Calculated properties

| formula | space group | case | functional | remark | N(E) within ~0.4 eV of EF [states/eV per atom] |
|---|---|---|---|---|---|
| WNbAl10 | #149 | - | PBE | doubtful | 0.293 |
| ordered Al2.5In0.5N2As | #8 | - | PBEsol | - | 0.048 |
| ZrNb4VN6 | #156 | - | PBE | - | 0.529 |
| MoRuN2 | #36 | under biaxial strain of +1% in the (001) plane | PBEsol | - | 0.637 |